When rhombohedral nickel subsulfide is calculated with rSCAN (remark: doubtful: it includes the strain energy of another functional's geometry), the enthalpy of formation is -0.46 eV per atom. Experiment gives it a formation enthalpy of -202.9 kJ/mol (298 K). We ran TM on monoclinic InLuSi2O7 (space group C2, No. 5) and found that its directional harmonic mean hole mass ⟨1/mh*⟩⁻¹ is 2.867 mₑ. When Ta3Nb3S4 (space group Amm2) is calculated with HSE06+D3(BJ) (remark: doubtful: it relaxed to a cell whose proportions differ from the given one's by over 8%), the density of electronic states g(E) within roughly 0.4 eV on either side of the Fermi level is 0.410 states/eV per atom, the Voigt–Reuss–Hill shear modulus is 105.2 GPa, the Hill Young's modulus EH is 259.6 GPa, the largest normal-mode wavenumber at the simulation cell's Brillouin-zone center is 388.7 cm^-1 and the Hill-averaged Poisson ratio is 0.234. When K2BeO2 (space group I4/mmm) is calculated with DFT (PBEsol), the enthalpy of formation is -1.79 eV per atom. We ran DFT (PBEsol) on Na2ThAu2Te4 (space group C2/m) (remark: doubtful) and found that its V/N is 29.5 Å³ per atom. We ran DFT-LDA on orthorhombic ZnNiRuTi (space group Pmmm, No. 47) (at the lattice parameters of ScRuNiZn) and found that its magnetic moment is 0.00 Bohr magnetons per atom. We ran DFT (PBEsol) on orthorhombic Al5Ga3 (space group Cmmm, No. 65) and found that its enthalpy of formation is 0.02 eV per atom. When rhombohedral AuGeAs (space group R3m, No. 160) is calculated with OFR2, the enthalpy of formation is 0.01 eV per atom.